zinc blende beryllium sulphide
functional: HSE03
remark: doubtful: it includes the strain energy of another functional's geometry
total energy per atom referenced to the wurtzite (B4) structure: -6.82 meV atom⁻¹

Sn2BiSbS5 (space group No. 160)
functional: vdW-DF-cx
remark: doubtful: the gap is so narrow that the bands may be crossed or inverted
theoretical energy band gap: 0.02 eV

YLaSi2 (space group No. 38), on the lattice of CaLaSi2
functional: BLYP
average DOS within approximately ±0.2 eV of the Fermi level: 0.778 states/eV per atom
mean carrier speed at the Fermi energy: 2.895 10⁵ m/s

BaIn2S2Se2 (space group Cccm)
functional: MACE-MPA-0 (machine-learned potential)
frequency of the lowest Γ-point optical mode (negative values denote imaginary frequencies): 40.02 cm^-1

Ga2Al3As5 (space group R3m)
functional: PET-OMat-S+D3(BJ) (machine-learned potential)
Hill-averaged shear modulus GH: 39.94 GPa
VRH Young's modulus: 100.8 GPa
C11: 131.4 GPa
C12: 44.35 GPa
C13: 35.71 GPa
C33: 140.1 GPa

ZnO (space group P3m1)
functional: DD-RSH-CAM
theoretical lowest direct band-gap energy E_dir: 3.856 eV
observed: ZnO (P63mc): band gap 3.37 eV (300 K)

molybdenum tetraboride (space group No. 194)
functional: LDA (VWN)
average DOS within approximately ±0.2 eV of the Fermi level: 0.132 states/eV per atom

CV2 (space group No. 164), -1.2% uniaxial strain along [11-20]
functional: PBEsol
remark: without LO-TO splitting
highest phonon wavenumber at q = 0 (without LO–TO splitting): 716 cm^-1

Ga4Al3N5AsP (space group No. 8)
functional: HSE06
remark: doubtful: it includes the strain energy of another functional's geometry
excess enthalpy over a mechanical mixture of Cm Ga4Al3N5P2 and Cm Ga4Al3N5As2: 2.524 meV atom⁻¹

BaNiZnH6 (space group P-6m2)
functional: LDA
average DOS within approximately ±0.2 eV of the Fermi level: 0.104 states/eV per atom

GaAl3N4 (space group No. 166), -1.5% uniaxial strain along [1-100]
functional: r2SCAN
V/N: 8.4 Å³ per atom

TeOBr2 (space group No. 29)
functional: HSE06+D3(BJ)
remark: doubtful: it relaxed to a cell whose proportions differ from the given one's by over 8%
V/N: 24.8 Å³ per atom

SrCa2F6 (space group No. 162), +0.8% biaxial strain in the (0001) plane
functional: WC
V/N: 16.7 Å³ per atom

CuAlTe2 (space group I-42d), +3% biaxial strain in the (100) plane
functional: TASK
theoretical energy band gap: 2.12 eV
observed: unstrained CuAlTe2 (I-42d): band gap 2.06 eV

KIrTe2 (space group No. 194)
functional: PBEsol
remark: without LO-TO splitting
highest phonon wavenumber at q = 0 (without LO–TO splitting): 182 cm^-1

MoSbAs (space group No. 12)
functional: PBEsol
bulk modulus K: 120 GPa